When a (010)-oriented surface of Sc<sub>2</sub>Ru<sub>3</sub>Al in Cmmm (6.6 Å film) is calculated with LDA (remark: doubtful), the electronic DOS in a window of about ±0.2 eV centered on the Fermi energy is 1.220 states/eV per atom.
When V<sub>Co</sub> (q = 0) (site 3 of 3) in TiWCo<sub>4</sub> in P-6m2 (36-atom cell) is calculated with PBEsol, the mean radial shift ⟨Δr⟩ of the defect's first neighbours (negative if inward) is -0.121 Å and the largest displacement of a host atom is 0.192 Å.
We ran HSE06 on a (110)-oriented surface of TiMnIrGe in F-43m (6.3 Å film) and found that its max. atomic spin moment m<sub>s</sub> is 4.118 Bohr magnetons.
We ran r2SCAN on Al<sub>Ga</sub> (site 6 of 6) in Ga<sub>6</sub>NP<sub>2</sub>As<sub>3</sub> in Pm (1 in 12) and found that its substitutional energy is -0.36 eV.
We ran r2SCAN on Cd<sub>2</sub>SPo in I-42d and found that its hole effective mass m<sub>h</sub>* harmonically averaged over directions is 0.127 mₑ, its modulus of rigidity (Hill average) is 14.02 GPa, its E<sub>Hill</sub> is 38.17 GPa, its C<sub>11</sub> is 57.07 GPa, its C<sub>12</sub> is 39.98 GPa and its C<sub>13</sub> is 40.87 GPa.
We ran HSE06 on Ca<sub>2</sub>Sc<sub>2</sub>Sb<sub>2</sub>P in I4/mmm and found that its calculated electronic band gap is 0.00 eV.
When Mg<sub>Zr</sub> (7-fold site) in Zr<sub>5</sub>Te<sub>4</sub> in I4/m (1 in 15) is calculated with r2SCAN, the unit cell dimension a is 10.85 Å, the c-axis length is 3.922 Å, the average of the 7 shortest interatomic distances from the doping site is 3.007 Å and the ΔV/V (per-atom volumes) is 0.758 %.
When a (110)-oriented surface of MgHfNiZn in F-43m (11.1 Å film) is calculated with r²SCAN+rVV10, the calculated electronic band gap is 0.00 eV.
We ran WC on a neutral As vacancy in a sheet of Te2As2Se (60-atom cell) (remark: doubtful: the cells may differ in a second way, such as a distortion that only some of them made, so their differences needn't come from the stated change) and found that its WF is 4.90 eV.
When a (111) film of Ti3Te (about 7 Å thick, with Zr for the outermost Ti) is calculated with WC, the WF is 4.00 eV.
We ran HSE06 on Zn substituting for Ga in La2Ga2Sn in P4/mbm (1 in 12) and found that its electronic DOS in a window of about ±0.4 eV centered on the Fermi energy is 0.455 states/eV per atom.
When Al<sub>4</sub>Se<sub>5</sub>S in Cm is calculated with HSE06, the conduction-band effective mass is 0.37 mₑ.
When MoVSe<sub>4</sub> in Pmma is calculated with MACE-MPA-0 (machine-learned potential) (remark: doubtful: it includes the strain energy of another functional's geometry), the E<sub>form</sub> is -0.65 eV per atom.
When a (11-20) film of Sr2BiI (about 10 Å thick (on the ordered crystal's own axes)) is calculated with PBEsol, the CBM depth below vacuum is 2.88 eV.
We ran LDA on a (100)-oriented surface of ZrFe<sub>4</sub>Si<sub>2</sub> in P4<sub>2</sub>/mnm (10.3 Å film) and found that its WF is 4.70 eV.
When a (100)-oriented surface of Ge<sub>3</sub>Si<sub>2</sub>C in I-4m2 (7.4 Å film, hydrogen-capped) is calculated with r2SCAN, the surface formation energy with respect to the bulk and H<sub>2</sub> molecules is -0.237 J/m².